Within HSE06@PBE, a (001)-oriented film of strontium palladium oxide (Sr2PdO3) (around 13 angstroms thick, outermost strontium swapped out for barium) is found to have a calculated minimum direct band gap of 2.292 eV. wurtzite MgO(10-10) surface (P63mc, no. 186) (film 14.3 angstroms in thickness) was studied in r²SCAN, where its conduction band minimum below the vacuum level equals 2.10 eV. In experiments on MgO (Fm-3m), the electron affinity is 1 eV. Within PBEsol, CoNi2Cu (Pmm2) is found to have a volume per atom of 10.6 Å^3/atom. B2NP (R3m) was studied in LAK, where its harmonic average of the effective mass of holes over crystal directions equals 0.283 mₑ. Within PBE, Sn substituting for Ga in gallium aluminum arsenide (GaAl3As4) (P-4m2, no. 115) (substituted fraction x = 1/4) is found to have a length of lattice vector a of 4.097 Å, a c-axis lattice parameter of 11.53 Å, a mean distance between the dopant and its 4 nearest neighbours of 2.693 Å and a per-atom volume change ΔV/V0 of 2.088 %. anti-CdI2-type Ag2F(10-10) surface (film 10.2 angstroms in thickness) was studied in PBE, where its work function equals 5.01 eV. PdNi intermetallic (P-6m2, no. 187) was studied in r²SCAN, where its magnetic moment per atom equals 0.60 μ_B/atom. Within PBEsol, Heusler Ni2MnSn (Fm-3m) is found to have an electronic density of states near the Fermi level (within about 0.4 eV) of 0.650 states/eV per atom, a spin polarization around the Fermi energy of -26.25 % and a largest atomic spin magnetic moment of 3.464 μ_B.